- Ag3Cu3Sn2 in Pm, monoclinic, +0.75% equibiaxial strain in (001): PBEsol lattice parameter along the a axis 4.876 Å, unit cell dimension b 4.472 Å, unit-cell parameter c 5.925 Å, mass density 9.662 g/cm^3, ⟨d_NN⟩ 2.687 Å, shortest Sn–neighbor distance in the first coordination shell 2.687 Å
- CaF2-type CoSi2, -0.75% equibiaxial strain in (110): PET-MAD-S 1.6 (machine-learned potential) lowest Γ-point phonon frequency excluding acoustic modes (imaginary reported as negative) 305.1 cm-1
- W3GeSi5 in Cm, monoclinic, +1.2% equibiaxial strain in (001): PET-OMAD-S (machine-learned potential) average volume per atom 13.9 Å3/atom
- BaSrF2Cl2 in Imma, orthorhombic, +0.5% uniaxial deformation along [010]: PBE+D3(BJ) hole effective mass m_h* harmonically averaged over directions 1.440 m₀, strain energy 0.096 meV/atom, uniaxial stress (tension positive) 0.277 GPa
- Ca2AlTaO6 in I4/m, tetragonal, external pressure of 12 GPa: HSE06@PBE calculated band gap 6.14 eV
- TiMoCoAu in P4mm: PBE calculated band gap 0.00 eV
- CdZn3S2Se2 in R3m, rhombohedral: PBEsol compression modulus 66 GPa
- SnSSe in P63mc, +1.6% biaxial strain in the (0001) plane: PBE+D3(BJ) (remark: doubtful) ε_s 19.5
- In2AlSb2As in P3m1, trigonal: PET-OMat-S (machine-learned potential) average volume per atom 32.0 Å3/atom
- SnSi4C5 in R3m, at 6 GPa: GFN1-xTB (tight binding) average volume per atom 11.3 Å3/atom
- SrSnO2 in R3m, rhombohedral: LDA calculated band gap 1.84 eV
- BaSrZr2O6 in P4/mmm, tetragonal, +0.8% uniaxial deformation along [001]: PBEsol (remark: doubtful) hole effective mass m_h* harmonically averaged over directions 1.216 m₀
- GeSn4S2Te3 in I4mm, at 1 GPa: r2SCAN average volume per atom 28.2 Å3/atom
- HfTiNb2N4 in P2/m, -2% uniaxial strain along [010]: PBEsol maximum distance from Nb to its first-shell neighbors 2.236 Å, average lateral strain 0.614 %
- Al2PAs in R3m, rhombohedral, -1.5% uniaxial deformation along [0001]: HSE06@PBE calculated smallest valence-to-conduction band gap at the same k-point 2.842 eV
- Sn4S3Se5 in Cm, monoclinic, -1.5% equibiaxial strain in (010): rev-vdW-DF2 lattice parameter along the a axis 24.56 Å, unit cell dimension b 3.829 Å, unit-cell parameter c 6.477 Å, mass density 5.459 g/cm^3, ⟨d_NN⟩ 2.647 Å, shortest S–neighbor distance in the first coordination shell 2.596 Å